Simulation summary

1. PtPd4Bi(100) surface in #12, 9.3 Å slab: HSE density of states within about 0.2 eV of the Fermi level 0.431 states/eV per atom
2. LaRu2GeN(100) surface in #63, 7.9 Å slab: rev-vdW-DF2 work function 3.97 eV
3. Li3Ba2NbN4(001) surface in #15, 19.1 Å slab: HISS+SOC computed smallest direct gap 2.691 eV
4. SiSe2 in P21/c, Bi substituting for Se (site 2 of 4), 1 in 16: rVV10 computed widest gap near the Fermi level 0.653 eV, computed gap between filled and empty levels 0.079 eV [expt.: undoped SiSe2 (phase not stated): band gap = 2.4 eV]
5. Zr4TiC5 in I4/mmm, (110) surface, 6.9 Å film: r²SCAN work function 3.80 eV
6. ordered Ba0.5Sr1.5Cu in #12: r²SCAN computed band gap 0.00 eV
7. TaSnS4 in #11, Nb atom occupying a Ta lattice site (Nb_{Ta}), 1 out of 4: r²SCAN density of states within about 0.4 eV of the Fermi level 0.248 states/eV per atom
8. In4GaTe3Se2 in #12, neutral Ga-on-In antisite defect (Ga_{In}) (site 1 of 2), 30-atom supercell, elemental reference states: PET-OMat-S (machine-learned potential) defect formation energy 0.22 eV